DFT results

Crystal & Space group & Theory & Remark & Total magnetic moment per atom [μ_B/atom] \\
\hline
GeSi4 & R3m & HSE06+D3 & - & 0.0 \\
hexagonal Nb$_{2}$Ta$_{2}$C$_{3}$As$_{2}$ & P6$_{3}$/mmc, no. 194 & r2SCAN meta-GGA & - & 0.0 \\
brizziite (NaSbO$_{3}$) & - & HSE06 hybrid DFT & - & 0.0 \\
orthorhombic AlPd$_{2}$O$_{6}$ & Pbcn, no. 60 & r2SCAN meta-GGA & the magnetic order is undecided & 0.1 \\